First-principles data

Q: What does RPBE//rev-vdW-DF2 give for the bond-breaking step N$_{2}$H$_{4}$* → NH$_{2}$NH* + hydrogen adatom on rhodium (111) with a preadsorbed CO density of 9.9 nm⁻² (simulation cell of 1.01 nm² in the surface plane)?
A: The E$_{a}$ from the adsorbed reactant is 1.50 eV, the activation energy of the reverse reaction from the separately adsorbed products is 1.22 eV and the change in transition-state energy from the clean surface, with both energies relative to the gas is 0.79 eV.

Task: estimate the rev-vdW-DF2 result for AlH(dmap)* → AlH* + dmap* over the Al-terminated NiAl(100) slab (dmap: 1-dimethylamino-2-propoxide) (remark: this method missed its lab check).
Answer: E$_{a}$ from the adsorbed reactant 1.23 eV

Q: What does r²SCAN+rVV10//rev-vdW-DF2 give for the reaction Ru(cymene)(chd)* → Ru(cyclo[CH2CHCHCHCHCH])(cymene)* + H* on Ru(0001) precovered with 5.7 CO per nm² (1.59 nm² cell, chd: 1,3-cyclohexadiene, cymene: p-cymene) (remark: the same calculation in rev-vdW-DF2 missed its lab check on clean surfaces' barriers)?
A: The E$_{a}$ from the adsorbed reactant is 0.81 eV and the change in transition-state energy from the clean surface, with both energies relative to the gas is -0.31 eV.

Task: estimate the r²SCAN+rVV10//rev-vdW-DF2 result for the reaction Al(C2H5)F2* → AlF2* + C2H5* on Al/Ru-terminated RuAl(110) (remark: the same calculation in rev-vdW-DF2 missed its lab check; the slab's lower magnetic state isn't used).
Answer: E$_{a}$ from the adsorbed reactant 0.09 eV and apparent activation barrier, referenced to the gas-phase reactant -2.10 eV

Q: What does optB88-vdW//rev-vdW-DF2 give for the reaction CH3CHCH* → CH3CCH* + H* on Al-terminated D023-ZrAl3(110) (remark: the same calculation in rev-vdW-DF2 missed its lab check)?
A: The E$_{a}$ from the adsorbed reactant is 1.03 eV.

Q: What does r²SCAN+rVV10//rev-vdW-DF2 give for the elementary step SiCl$_{4}$* → SiCl$_{3}$* + Cl* on CoSi$_{2}$(111) (Si termination) with CH$_{2}$CHCH$_{2}$ pre-adsorbed at 6.3 per nm² (simulation cell of 1.12 nm² in the surface plane) (remark: the same calculation in rev-vdW-DF2 missed its lab check on clean surfaces' barriers; the surface itself rearranges; the barrier may be too high, as the path starts above the reactants' lowest state; the layer rearranges into a higher form than its reference, and a lower one may exist; the search may have missed a lower arrangement of the layer; the barrier may be too low, as DFT didn't follow the whole path)?
A: The E$_{a}$ from the adsorbed reactant is 2.63 eV.

Task: estimate the RPBE//rev-vdW-DF2 result for the reaction Ni(CH2CHCH2)(Cp)* → Ni(CH2CHCH)(Cp)* + H* on Ni/Si-terminated NiSi(111) precovered with 7.8 Ni per nm² (1.16 nm² cell) (remark: an adsorbed state may be short-lived; the barrier may be far too high, as the path may not begin at the reactant's lowest pose).
Answer: E$_{a}$ from the adsorbed reactant 0.80 eV

Q: What does r²SCAN+rVV10//rev-vdW-DF2 give for the surface step SiH$_{2}$CH$_{3}$* → CH$_{3}$* + SiH$_{2}$* on molybdenum/silicon-terminated tetragonal MoSi$_{2}$(110) (remark: the same calculation in rev-vdW-DF2 missed its lab check)?
A: The E$_{a}$ from the adsorbed reactant is 1.13 eV.

Q: What does optB88-vdW//rev-vdW-DF2 give for SiH$_{2}$I$_{2}$* dissociation to SiHI$_{2}$* + H* over Cl-precovered (10.3 nm⁻²), Si-terminated C54-TiSi$_{2}$(111) (simulation cell of 1.36 nm² in the surface plane) (remark: the same calculation in rev-vdW-DF2 missed its lab check on clean surfaces' barriers; the surface itself rearranges; the layer rearranges into a lower form than its reference; the layer has a lower arrangement that the search missed; counts from the reactant's rearranged layer; may include a further rebuilding of the surface; the barrier may be too low, as DFT didn't follow the whole path)?
A: The E$_{a}$ from the adsorbed reactant is 1.70 eV.

Task: estimate the RPBE//rev-vdW-DF2 result for the reaction Al(CH3CH(CH2)CH3)2(iPr-amd)* → Al(CH3CH(CH2)CH3)(iPr-amd)* + CH3CH(CH2)CH3* on Al-terminated Ni2Al3(10-11) (iPr-amd: N,N'-diisopropylacetamidinate) (remark: the reactant is unbound in this method, so this means little).
Answer: E$_{a}$ from the adsorbed reactant 0.73 eV

Q: What does optB88-vdW//rev-vdW-DF2 give for the elementary step Si$_{2}$H$_{6}$* → SiH$_{3}$SiH$_{2}$* + H* on Mo$_{3}$Si(110) (Si termination) with PF$_{3}$ pre-adsorbed at 3.7 per nm² (simulation cell of 1.35 nm² in the surface plane) (remark: the same calculation in rev-vdW-DF2 missed its lab check on clean surfaces' barriers; the layer rearranges into a higher form than its reference, and a lower one may exist)?
A: The E$_{a}$ from the adsorbed reactant is 0.13 eV, the activation energy of the reverse reaction from the separately adsorbed products is 0.52 eV, the apparent activation barrier, referenced to the gas-phase reactant is -0.74 eV and the change in transition-state energy from the clean surface, with both energies relative to the gas is 0.51 eV.

Task: estimate the r²SCAN+rVV10//rev-vdW-DF2 result for Al(C$_{2}$H$_{5}$)I$_{2}$* → Al(C$_{2}$H$_{5}$)I* + I*, Al/Cu-terminated η2-CuAl(001), axes b < c < a (remark: the same calculation in rev-vdW-DF2 missed its lab check).
Answer: E$_{a}$ from the adsorbed reactant 0.35 eV and apparent activation barrier, referenced to the gas-phase reactant -2.08 eV

Task: estimate the rev-vdW-DF2 result for MoO(acac)* → Mo(acac)* + O* on the Mo(321) surface (acac: acetylacetonate) (remark: this method missed its lab check).
Answer: E$_{a}$ from the adsorbed reactant 0.88 eV

Task: estimate the optB88-vdW//rev-vdW-DF2 result for SiBr$_{2}$CH$_{3}$(a) → CH$_{3}$(a) + SiBr$_{2}$(a) at the Si-terminated Mo$_{5}$Si$_{3}$(110) surface (remark: the same calculation in rev-vdW-DF2 missed its lab check).
Answer: E$_{a}$ from the adsorbed reactant 1.26 eV

Task: estimate the r²SCAN+rVV10//rev-vdW-DF2 result for the surface reaction CH$_{2}$CNH_ads → CH$_{2}$CN_ads + H_ads on HfN(100), Hf/N termination (remark: the same calculation in rev-vdW-DF2 missed its lab check).
Answer: E$_{a}$ from the adsorbed reactant 1.21 eV and apparent activation barrier, referenced to the gas-phase reactant -1.82 eV

Task: estimate the rev-vdW-DF2 result for the reaction Al(dmap)(CH3)2* → Al(dmap)(CH3)* + CH3* on Al/Cu-terminated θ-CuAl2(101) (dmap: 1-dimethylamino-2-propoxide) (remark: this method missed its lab check; the surface itself rearranges).
Answer: E$_{a}$ from the adsorbed reactant 0.56 eV and apparent activation barrier, referenced to the gas-phase reactant -0.90 eV

Q: What does rev-vdW-DF2 give for the decomposition of HCl* to Cl* and H* on the (011) surface of IrSi indexed with b < a < c, Si-terminated and precovered with 10.2 P per nm² (simulation cell of 1.57 nm² in the surface plane) (remark: this method missed its lab check on clean surfaces' barriers; the surface itself rearranges)?
A: The E$_{a}$ from the adsorbed reactant is 0.52 eV, the apparent activation barrier, referenced to the gas-phase reactant is 0.26 eV and the change in transition-state energy from the clean surface, with both energies relative to the gas is 0.52 eV.

Task: estimate the rev-vdW-DF2 result for the reaction SiH3N(CH3)2* → N(CH3)2* + SiH3* on Ni-terminated δ-Ni2Si(100) (axes b < a < c) precovered with 13.4 Si per nm² (simulation cell of 1.05 nm² in the surface plane) (remark: this method missed its lab check on clean surfaces' barriers; the surface itself rearranges).
Answer: E$_{a}$ from the adsorbed reactant 0.52 eV and apparent activation barrier, referenced to the gas-phase reactant -0.48 eV

Task: estimate the r²SCAN+rVV10//rev-vdW-DF2 result for the reaction H2* → 2 H* on Al/Co-terminated CoAl(110) precovered with 14.3 Al per nm² (simulation cell of 0.91 nm² in the surface plane) (remark: the same calculation in rev-vdW-DF2 missed its lab check on clean surfaces' barriers; an adsorbed state may be short-lived; the slab's lower magnetic state isn't used).
Answer: E$_{a}$ from the adsorbed reactant 0.63 eV

Q: What does r²SCAN+rVV10//rev-vdW-DF2 give for the reaction AlH3(N(CH3)3)* → AlH2(N(CH3)3)* + H* on Al/Rh-terminated RhAl(110) precovered with 11.9 F per nm² (simulation cell of 1.01 nm² in the surface plane) (remark: the same calculation in rev-vdW-DF2 missed its lab check on clean surfaces' barriers; the surface itself rearranges; the layer rearranges into a lower form than its reference; an adsorbed state may be short-lived; it may split as it lands; the layer has a lower arrangement that the search missed; the saddle has no imaginary mode on a rigid slab; counts from the reactant's rearranged layer; may include a further rebuilding of the surface; the saddle is mainly another motion than the bond's breaking)?
A: The E$_{a}$ from the adsorbed reactant is 0.23 eV.

Q: What does RPBE//rev-vdW-DF2 give for SiH$_{2}$Cl$_{2}$(a) → SiHCl$_{2}$(a) + H(a) on Si-terminated TaSi$_{2}$(10$\bar{1}$2) predosed to a coverage of 9.2 Cl atoms/nm² (simulation cell of 1.53 nm² in the surface plane) (remark: the surface itself rearranges; the layer rearranges into a lower form than its reference; it may split as it lands; the layer has a lower arrangement that the search missed; the barrier may be too high, as the path starts above the reactants' lowest state; counts from the reactant's rearranged layer; the top may be too high, as its layer is in a higher form than the reactant's; may include a further rebuilding of the surface; the layer is metastable; the reactant is unbound in this method, so this means little)?
A: The E$_{a}$ from the adsorbed reactant is 3.31 eV.

Task: estimate the r²SCAN+rVV10//rev-vdW-DF2 result for ring-opening reaction of cyclo[C(CH2CH3)(O)CHCCCH]* to adsorbed CH3CH2C(O)CHCCCH over Ir(100) (remark: the same calculation in rev-vdW-DF2 missed its lab check).
Answer: E$_{a}$ from the adsorbed reactant 1.06 eV

Q: What does RPBE//rev-vdW-DF2 give for the decomposition step of surface-bound cyclic CCCH$_{2}$CHCCHCH$_{2}$CH to cyclic CCCHCH$_{2}$CHCCHCH plus adsorbed H on Pt(111)?
A: The E$_{a}$ from the adsorbed reactant is 1.10 eV.

Q: What does RPBE//rev-vdW-DF2 give for the reaction Si2H6* → SiH3SiH2* + H* on Si-terminated NiSi2(111) precovered with 5.2 CH2CHCH2 per nm² (1.15 nm² cell) (remark: the surface itself rearranges; the layer rearranges into a lower form than its reference; the layer has a lower arrangement that the search missed; counts from the reactant's rearranged layer; the search may have missed a lower arrangement of the layer; the reactant is unbound in this method, so this means little)?
A: The E$_{a}$ from the adsorbed reactant is 2.01 eV.